Calculated properties

Task: estimate the DFT (r2SCAN) result for Al3 B1 P2 Sb2 in Cm, monoclinic.
Answer: volume 22.1 Å³ per atom

Task: estimate the DFT (r2SCAN) result for ZrW5N6 in P-3m1.
Answer: volume 10.5 Å³ per atom

Task: estimate the vdW-DF-cx result for Mo1 Ru6 Ti1 in P4/mmm, tetragonal.
Answer: density of states within about 0.2 eV of the Fermi level 1.162 states/eV per atom

Task: estimate the DFT (r2SCAN) result for A15 iron.
Answer: lattice constant a 4.578 Å, density 7.733 g/cm³, mean distance to the nearest neighbour 2.356 Å, shortest distance from Fe to its first shell of neighbours 2.289 Å and longest distance from Fe to its first shell of neighbours 2.803 Å
Experimentally, Fe (cubic) has a density of 7874 kg/m³ (298 K).

Task: estimate the DFT (r2SCAN) result for Ir2 Pt1 in P-3m1, trigonal.
Answer: density 22.02 g/cm³, mean distance to the nearest neighbour 2.691 Å, lattice constant a 2.742 Å, lattice constant c 6.710 Å and mean distance from the Ir site to its 12 nearest neighbours 2.732 Å

Q: What does vdW-DF give for Mg3SnTe4 in P4/mmm?
A: The shear modulus (Hill average) is 28.07 GPa, the Young's modulus (Hill average) is 68.65 GPa, the elastic constant C11 is 74.04 GPa, the elastic constant C12 is 28.49 GPa, the elastic constant C13 is 19.68 GPa and the elastic constant C33 is 88.05 GPa.

Task: estimate the rev-vdW-DF2 result for Sr3Ca3PbS8 in R-3m.
Answer: energy of formation -1.90 eV per atom

Task: estimate the DFT (r2SCAN) result for Ba2 O6 Se1 Zn1 in Fm-3m, cubic ((001) plane strained biaxially by +2.4%, remaining dimensions unchanged).
Answer: energy relative to the unstrained cell 11.04 meV/atom and mean in-plane stress, positive in tension 5.176 GPa

Task: estimate the DFT (r2SCAN) result for Ca1 O8 Pd1 V2 in P-3, trigonal (in the BaV2PdO8 lattice).
Answer: mean distance to the nearest neighbour 1.822 Å and mean distance from the Ca site to its 12 nearest neighbours 2.918 Å

Task: estimate the DFT (PBEsol) result for Mo1 Nb2 O8 in Cmm2, orthorhombic (remark: without LO-TO splitting).
Answer: top optical phonon 936 cm⁻¹

Q: What does PET-OMat-S (machine-learned potential) give for Fe3 Si4 in I4/mmm, tetragonal?
A: The lowest optical phonon at the zone centre (negative if imaginary) is 88.82 cm⁻¹.

Task: estimate the hybrid DFT (HSE06) result for L12 Ni3Ge in Pm-3m (-4.5% biaxial strain in the (111) plane) (remark: without LO-TO splitting).
Answer: top optical phonon 368 cm⁻¹

Q: What does rVV10 give for O2 S2 Sb4 Se1 Te1 in Cm, monoclinic (uniaxial strain ε = -1% along [010]) (remark: without LO-TO splitting)?
A: The top optical phonon is 553 cm⁻¹.

Task: estimate the r2SCAN50 result for Ga5 In1 P1 Sb5 in Pmm2, orthorhombic (remark: doubtful).
Answer: calculated smallest direct gap 2.534 eV

Q: What does PBEsol+D3(BJ) give for Cs1 Sb1 Te2 in R3m, rhombohedral?
A: The calculated band gap is 0.64 eV.

Task: estimate the DFT (r2SCAN) result for Pb3 Si2 Sn3 in P3m1, trigonal.
Answer: lattice constant a 4.522 Å, lattice constant c 15.04 Å, density 6.448 g/cm³, mean distance to the nearest neighbour 2.706 Å, shortest distance from Si to its first shell of neighbours 2.386 Å and longest distance from Si to its first shell of neighbours 2.386 Å

Q: What does MACE-MPA-0 (machine-learned potential) give for H6 K2 Sn1 in Fm-3m, cubic?
A: The bulk modulus is 13 GPa.

Task: estimate the DFT-LDA result for Cs1 Li1 O2 Zn1 in I-4m2, tetragonal.
Answer: bulk modulus 68 GPa

Q: What does DFT (r2SCAN) give for Al1 Ca1 Ir2 Ta1 in I-4m2, tetragonal (in the CaZrIr2Al lattice)?
A: The density of states within about 0.2 eV of the Fermi level is 0.611 states/eV per atom, the Drude plasma energy (mean over directions) is 3.509 eV, the Drude plasma energy (in the basal plane) is 3.405 eV, the Drude plasma energy (along c) is 3.708 eV, the resistivity times mean free path, ρλ (mean over directions) is 15.19 10⁻¹⁶ Ω m² and the resistivity times mean free path, ρλ (in the basal plane) is 16.25 10⁻¹⁶ Ω m².

Task: estimate the PBEsol+D3 result for Cd2 Mg1 S2 Te1 in P3m1, trigonal.
Answer: volume 26.8 Å³ per atom

Q: What does PBEsol+D4 give for H4 K1 Mg1 Rb1 in I4mm, tetragonal (under an applied pressure of 5 GPa)?
A: The calculated smallest direct gap is 3.625 eV.

Q: What does SevenNet-l3i5 (machine-learned potential) give for AgBSe2 in I-42d (remark: doubtful: the cell is unstable against strain in DFT)?
A: The bulk modulus is 64 GPa.

Q: What does DFT-LDA give for Al1 As4 Ga3 In2 P2 in P1, triclinic?
A: The mean electron mass is 0.06 electron masses.

Q: What does BLYP give for Al1 Ga1 In1 N4 Y1 in Pm, monoclinic (remark: doubtful: it includes the strain energy of another functional's geometry)?
A: The energy of formation is -0.72 eV per atom.